First-principles data

Calculations on Ge(TeO3)2 (P21/c) (at 600 K) with r2SCAN meta-GGA yield a phonon frequency below which 50% of the heat is carried for a grain size of 100 nm of 56 cm^-1 and a phonon frequency below which 90% of the heat is carried for a grain size of 100 nm of 143 cm^-1. Calculations on NiO4Te (No. 14) (temp. 300 K) with r2SCAN+U yield an intragranular κ_lat along the a axis (grain size 100 nm) of 9.2 W m⁻¹ K⁻¹, an intragranular κ_lat along the b axis (grain size 100 nm) of 11 W m⁻¹ K⁻¹ and a lattice thermal conductivity κL of an individual 100 nm crystallite along the c axis of 14 W m⁻¹ K⁻¹. With r2SCAN + SOC, we obtain for ordered Mg0.5Hg0.25Zn0.25Se (No. 121) a carrier concentration n = p in the undoped material at 900 K of 2.3e+15 cm⁻³. Calculations on holes in Sr5Ta4O15 (P-3m1) with HSE06 + SOC yield a maximum power factor per unit relaxation time (PF/τ) at 300 K of 4.5 ×10¹⁰ W/(m K² s), a maximum power factor per unit relaxation time (PF/τ) at 600 K of 9.5 ×10¹⁰ W/(m K² s) and a maximum power factor per unit relaxation time (PF/τ) at 900 K of 18 ×10¹⁰ W/(m K² s). Calculations on electrons in the conduction band of AsBa2BiZn (No. 11) with HSE06 + SOC yield a maximum power factor per unit relaxation time (PF/τ) at 300 K of 18 ×10¹⁰ W/(m K² s), a maximum power factor per unit relaxation time (PF/τ) at 600 K of 40 ×10¹⁰ W/(m K² s) and a maximum power factor per unit relaxation time (PF/τ) at 900 K of 58 ×10¹⁰ W/(m K² s). Calculations on ordered ZrSb0.5As0.25P0.25 (No. 164) with r2SCAN meta-GGA yield an unscreened plasma frequency of 2.4 eV, an rms electron speed at EF of 0.40 ×10⁶ m/s, a sum of the spin-up and spin-down DOS at the Fermi energy of 0.30 per eV per atom, a λe-ph of 0.17, a λtr of 0.20 and a phonon energy at which the cumulative transport electron-phonon coupling reaches half its total of 20 meV. Calculations on MgMnF6 (R-3) (at 300 K) with r2SCAN+U yield a Λ_median of heat-carrying phonons of 31 nm, a median phonon group velocity (heat-carrying modes) of 3.2 km s⁻¹ and a τ_median of heat-conducting phonons of 8.4 ps. With r2SCAN + SOC, we obtain for Bi3O7Sc (No. 20) (remark: The undoped crystal's own electrons and holes change the coefficient by 10 μV/K or more up to 10²⁰ per cm³ at 300 K, up to 10²¹ at 600 K and up to 10²¹ at 900 K, and the second set's often at heavier doping and lower temperature too. Those values, of which some even have their sign reversed, hang on the overlap, and on giving electrons and holes the same relaxation time. r2SCAN can close a real gap. HSE06 gives these bands a gap of 0.12 eV) a carrier concentration n = p in the undoped material at 300 K of 6.5e+19 cm⁻³, a carrier concentration n = p in the undoped material at 600 K of 1.8e+20 cm⁻³ and a carrier concentration n = p in the undoped material at 900 K of 4.1e+20 cm⁻³. With r2SCAN meta-GGA, we obtain for MgZr2 (R-3m) a temperature coefficient of resistance (TCR) at 300 K of 0.35 % per K, a volume resistivity at 77 K of 11 uOhm cm, a lowest 8 nm nanowire resistivity among the three axes at 300 K of 56 uOhm cm, a current-weighted MFP at 300 K of 4.0 nm, a τ_Drude (300 K) of 7.1 fs and a Wiedemann–Franz electronic thermal conductivity at 300 K of 13 W m⁻¹ K⁻¹. Calculations on electrons in the conduction band of Cu3PS2Se2 (No. 31) with r2SCAN + SOC (remark: The undoped crystal's own electrons and holes change the coefficient by 10 μV/K or more up to 10¹⁹ per cm³ at 900 K, and the second set's often at heavier doping and lower temperature too. Those values hang on the gap, and on giving electrons and holes the same relaxation time. r2SCAN usually makes a gap too narrow. HSE06 gives these bands a gap of 1.56 eV) yield a thermoelectric power (TEP) at 300 K with doping of 1e+18 per cubic centimetre of -402 uV/K, a thermoelectric power (TEP) at 300 K with doping of 1e+19 per cubic centimetre of -250 uV/K, a thermoelectric power (TEP) at 300 K with doping of 1e+20 per cubic centimetre of -168 uV/K and a thermoelectric power (TEP) at 300 K with doping of 1e+21 per cubic centimetre of -62 uV/K. With r2SCAN meta-GGA, we obtain for As4Ca5P4 (No. 12) (temp. 600 K) a lattice thermal conductivity κL in the a direction of 1.5 W m⁻¹ K⁻¹, a phonon thermal conductivity along b of 1.6 W m⁻¹ K⁻¹ and a lattice thermal conductivity along the c axis of 1.8 W m⁻¹ K⁻¹. With r2SCAN+rVV10, we obtain for As2BaGe (No. 122) (temp. 300 K) a phonon frequency below which 50% of the heat is carried for a grain size of 100 nm of 44 cm^-1 and a phonon frequency below which 90% of the heat is carried for a grain size of 100 nm of 133 cm^-1.